With DFT-PBEsol, we obtain for a (0001) film of Mn2Ga2Sn (about 15 Å thick (on the ordered crystal's own axes), with Pb for the outermost Ga) a net magnetization of 0.96 μB per atom.
Calculations on L12 Fe3Ga with DFT-PBEsol yield a DOS near EF (about ±0.4 eV) of 0.691 states/eV per atom, a spin polarization near the Fermi level of -12.29 % and a maximum local spin moment of 2.342 μB. When Fe3Ga (Fm-3m) is measured, the ordered moment is 2.18 μB (for Fe, 298 K, site D).
With optB88-vdW, we obtain for a neutral Rh vacancy (V_Rh) in LaRhAl4Si2 [P4/mmm] (32-atom cell, chemical potentials of the pure elements) (remark: doubtful: it includes the strain energy of another functional's geometry) a formation energy E_f of 4.10 eV.
Calculations on a (100)-oriented surface of ZrTiZnGa [I-4m2] (t_film = 6.2 Å) with DFT-PBEsol yield a DOS near EF (about ±0.2 eV) of 1.137 states/eV per atom.
With DFT-r2SCAN, we obtain for AgCu2Ga2 [P4/mbm] a DOS near EF (about ±0.4 eV) of 0.192 states/eV per atom.
Calculations on ZrSn3S8 [Cm] with r2SCAN+D3(BJ) (remark: doubtful) yield a hole effective mass (harmonic mean over directions) of 0.922 m0.
With DFT-PBEsol, we obtain for ScHf3N4 [Pm-3m] an atomic volume of 11.3 A^3/atom.
Calculations on Hf2BN [Cmcm] with DFT-PBEsol yield a heat of formation of -1.35 eV per atom.
Calculations on a (100)-oriented surface of ZnTiO3 [P-1] (t_film = 9.9 Å) with optB86b-vdW yield an E_vac − E_VBM of 6.59 eV.
With DFT-HSE06, we obtain for a (010)-oriented surface of suredaite (PbSnS3) (t_film = 3.9 Å) a calculated direct band gap of 3.251 eV. When bulk PbSnS3 (orthorhombic, Pnma) is measured, the band gap is 1.05 eV.
With DFT-HSE06, we obtain for Hg2SiTe4 [I-4] a calculated width of the largest electronic gap close to EF of 1.357 eV and a calculated E_gap (HOMO-LUMO) of 1.357 eV.
With GAM, we obtain for neutral interstitial C (C_i) in Ti5NbCN5 [P3m1] (48-atom cell, chemical potentials of the pure elements) (remark: doubtful: it includes the strain energy of another functional's geometry) a formation energy E_f of 7.34 eV.